First-principles data

1. O5 Ta2 (space group Pmmn, no. 59), antimony on the tantalum site (Sb$_{\mathrm{Ta}}$), 12.5% Sb doping: HSE calculated widest gap near the Fermi level 3.800 eV, calculated gap between filled and empty levels 3.800 eV [measured: undoped O5 Ta2 (phase not stated): band gap 3.9 eV]
2. Cl6 Pb1 Rb1 Sb1 (space group P312, no. 149): DD-RSH-CAM calculated widest gap near the Fermi level 5.073 eV, calculated gap between filled and empty levels 5.073 eV
3. Ga2 In1 Ni2, thin (10$\bar{1}$0)-oriented layer, thickness ≈ 11 Å, indices referred to the ordered cell, Pb substituted for the outermost Ga: GGA-PBEsol work function 4.1 eV
4. C1 S5 Y5 (space group C2/m, no. 12): GGA-PBEsol volume 21 Å³ per atom
5. Bi1 Hf1 Zr1 (110) surface (space group I4mm, no. 107), 5.3-Å-thick slab: r²SCAN (remark: doubtful) density of states within about 0.2 eV of the Fermi level 1.007 states/eV per atom
6. H4 Na2 Ni1 O10 Se2 (space group P$\bar{1}$, no. 2), nitrogen on the oxygen site (N$_{\mathrm{O}}$) (site 4 of 5), 1/20 substitution: r²SCAN net spin moment of the cell 5 μB, largest spin moment on one atom 1.715 μB
7. MgIr2In (space group Fm-3m), neutral In vacancy, 32-atom cell, from the pure elements: LDA (remark: doubtful: it includes the strain energy of another functional's geometry) formation energy 4.7 eV
8. NiAs-type SnCu: optB88-vdW density of states within about 0.4 eV of the Fermi level 0.318 states/eV per atom